Calculated properties

crystal & symmetry & measured & functional & computed electronic band gap [eV] \\
\hline
Si & Pbam & Si (phase not stated): band gap = 1.12 eV (near room temperature) & LDA & 0.9 \\